{"compound": "Sc2LiF7", "space_group": "#119", "method": "DD-RSH-CAM", "calculated bandgap [eV]": 13.16}
{"compound": "Ni3Ti-type Pd3Zr", "method": "r²SCAN+rVV10", "bulk modulus B0 [GPa]": 195}
{"compound": "ZrHfCaN3", "space_group": "#156", "system": "wavelength: 555, thickness: 200", "method": "PBEsol, from the optical spectrum", "Drude plasma frequency [eV]": 3.64}
{"compound": "Heusler LiPd2Ga", "space_group": "Fm-3m", "method": "r2SCAN", "minimum plasma energy ħω_p over all directions [eV]": 6.98, "plasma frequency maximized over polarization directions [eV]": 6.98, "RMS Fermi velocity vF,rms [10⁵ m/s]": 7.64, "ρλ product [10⁻¹⁶ Ω m²]": 8.5, "best-axis ρλ product [10⁻¹⁶ Ω m²]": 8.5, "resistivity scaling figure of merit ρ0 × λ (worst axis) [10⁻¹⁶ Ω m²]": 8.5}
{"compound": "ScYH2O2", "space_group": "#115", "system": "temperature: 300, mass of: Sc, mass: 88.9", "method": "Boltzmann equation in r²SCAN, with Sc's mass set to 88.9", "coherence fraction κC/(κP + κC) at 300 K from r2SCAN BTE calculations with one element's mass modified [%]": 2.43, "four-phonon contribution to the total scattering rate of heat-carrying phonons at 300 K with one element's mass modified (BTE, r2SCAN) [%]": 5.6, "mean free path above which phonons carry half of the heat at 300 K (Boltzmann transport equation, r²SCAN, altered mass for one element) [nm]": 38.2, "a-axis lattice thermal conductivity κ_lat at 300 K with mass substitution on one element (r2SCAN, phonon BTE) [W/mK]": 10.03, "b-axis lattice thermal conductivity at 300 K (BTE, r2SCAN) with the atomic mass of one element changed [W/mK]": 10.03, "c-axis lattice thermal conductivity at 300 K from the Boltzmann transport equation in r2SCAN with the atomic mass of one element altered [W/mK]": 8.78}
{"compound": "AlGa3", "space_group": "#221", "method": "r2SCAN", "total magnetic moment per atom [Bohr magnetons per atom]": 0.00}
{"compound": "Mo3HgS6", "space_group": "#182", "method": "r²SCAN+rVV10", "atomic volume [A^3/atom]": 23.3}
{"compound": "HgTe6", "space_group": "#15", "method": "r²SCAN+rVV10", "atomic volume [A^3/atom]": 32.9}
{"compound": "Ga3Ba3N5", "space_group": "#15", "method": "HSE06", "ΔEf [eV per atom]": -0.55}
{"compound": "ZnGa2HfN4", "space_group": "Pmn21", "method": "r2SCAN", "high-frequency dielectric constant ε∞ (r2SCAN)": 5.83}
{"compound": "rhombohedral copper scandium oxide", "method": "HSE06", "frequency of the highest-intensity Raman-active mode at the HSE06 level [1/cm]": 390, "HSE06 Raman efficiency of the most intense line above 50 cm⁻¹ [10⁻⁹ per cm and steradian]": 101.2, "total Raman dS/dΩ (HSE06, non-LO modes with ω > 50 cm⁻¹) [10⁻⁹ per cm and steradian]": 118.2, "area of the most intense Raman band as a percentage of the total spectral area (HSE06) [%]": 86, "highest Γ-point phonon frequency without LO–TO splitting (HSE06) [1/cm]": 701}
{"compound": "TiGeO4", "space_group": "#13", "method": "r2SCAN", "remark": "without LO-TO splitting", "ω_max(Γ) [1/cm]": 808}
{"compound": "Sc2ZrN3", "space_group": "P-3m1", "method": "r2SCAN", "atomic volume [A^3/atom]": 11.6}
{"compound": "ZnCdSbAs (001) surface", "space_group": "#14", "method": "r2SCAN", "ionization potential (IP) [eV]": 4.68}
{"compound": "Zn3Ca3Sb4", "space_group": "#220", "system": "temperature: 300, bands: hse06, carriers: electrons, doping: 19", "method": "AMSET without the carriers' screening of phonons (r²SCAN's bands fitted to HSE06's, with spin-orbit coupling)", "Seebeck coefficient calculated with AMSET at 300 K and an electron concentration of 10¹⁹ cm⁻³ [uV/K]": -240, "maximum n-type power factor at 300 K (AMSET) [μW/(cm K²)]": 35.9, "n-type PF_max at 300 K (AMSET, best axis) [μW/(cm K²)]": 35.9, "thermoelectric power factor (PF) anisotropy ratio, best/worst axis, with electron doping optimised for the best axis (AMSET, T = 300 K)": 1.0, "ZT at optimal n-type doping (T = 300 K, assumed κL)": 0.65}
{"compound": "BeCaSi", "space_group": "#187", "method": "r²SCAN+rVV10", "atomic volume [A^3/atom]": 18.9}